Simulation summary

AlN (aluminum nitride), Fe replacing Al (FeAl), q = +2, spin state 2S = 3 / DFT (r2SCAN) (remark: rough, as its electronic state depends on the k-points) / Fe displacement from the ideal lattice site 0.05 Å